TiGe2O6 (C2), (001) surface, 11.6 Å film
functional: LDA+U
remark: doubtful: it includes the strain energy of another functional's geometry
surface energy: 0.68 J/m2

O4TiV(100) (#65), thickness t = 12.8 Å
functional: DFT (PBEsol)
remark: doubtful: it includes the strain energy of another functional's geometry
surface energy: 0.49 J/m2

AuBiTe4(100) (#10), thickness t = 17.6 Å
functional: DFT (PBEsol)
surface energy: 0.23 J/m2

alpha-quartz GeO2 (P3221), (0001) surface, 7.7 Å film
functional: DFT (PBE)
surface energy: 0.82 J/m2

BiIn2(11-20) (#194), thickness t = 11.0 Å
functional: DFT (PBE)
surface energy: 0.31 J/m2

CoRh(11-20) (#187), thickness t = 6.5 Å
functional: DFT-LDA
remark: doubtful: it includes the strain energy of another functional's geometry
surface energy: 3.19 J/m2

RbAuI3 (C2/m), (010) surface, 11.8 Å film
functional: optB88-vdW
surface energy: 0.24 J/m2

Ag3Zn(0001) (#194), thickness t = 11.6 Å
functional: r2SCAN meta-GGA
surface energy: 0.91 J/m2

beta-Ge3N4 (P63/m), (0001) surface, 6.2 Å film
functional: PBEsol+D3(BJ)
remark: doubtful: it includes the strain energy of another functional's geometry
surface energy: 2.27 J/m2

BiSb3Se2Te4(010) (#8), thickness t = 6.3 Å
functional: DFT (PBE)
surface energy: 0.28 J/m2

GeTi(0001) (#194), thickness t = 12.7 Å
functional: DFT (PBEsol)
remark: doubtful: it includes the strain energy of another functional's geometry
surface energy: 1.40 J/m2

KMgAs (P63mc), (11-20) surface, 4.5 Å film
functional: DFT (PBE)
remark: doubtful: it includes the strain energy of another functional's geometry
surface energy: 0.38 J/m2